Simulation summary

[HSE06] monoclinic Al4Cu4Se18Si7 (space group C2): theoretical band-gap energy = 1.98 eV
[r2SCAN] Zn4ScTe6 (space group P-3m1): theoretical band-gap energy = 0.00 eV
[HSE06] Cs2Sr3Ti4O11F2 (space group Amm2): theoretical band-gap energy = 3.38 eV
[HSE06] BaSrLaAlO5 (space group Ima2): theoretical band-gap energy = 5.49 eV
[r2SCAN] orthorhombic Al2Ru3Zr (space group Cmmm): theoretical band-gap energy = 0.00 eV
[r2SCAN+U+rVV10] orthorhombic copper(II) nitrate (space group Pmc21): theoretical band-gap energy = 2.17 eV
[r2SCAN] cubic Pd17Sr7 (space group P-43m): theoretical band-gap energy = 0.00 eV
[r2SCAN] hexagonal C9Hf3SbTlZr7 (space group P-6m2): theoretical band-gap energy = 0.00 eV
[HSE06] Na3Ni2O6 (space group C2/m): theoretical band-gap energy = 0.00 eV
[HSE06] monoclinic aluminum telluride (space group Cc): theoretical band-gap energy = 2.12 eV; vs observed: Al2Te3 (phase not stated): band gap = 2.5 eV
[an optimally tuned hybrid with spin-orbit coupling] monoclinic OsP4Si2 (space group Pc): theoretical band-gap energy = 1.16 eV
[HSE06] Cu4SnSiTe6 (space group P1): theoretical band-gap energy = 0.51 eV
[HSE06] Cs4BeGa3Ti3O12(AsO4) (space group P21): theoretical band-gap energy = 5.59 eV
[HSE06] monoclinic Cr2F8Sn (space group P2/c): theoretical band-gap energy = 4.02 eV
[HSE06] tetragonal Ba2O7Sr2 (space group P4/mmm): theoretical band-gap energy = 3.42 eV
[HSEsol] monoclinic CuI16K7Pb4 (space group Pm): theoretical band-gap energy = 3.28 eV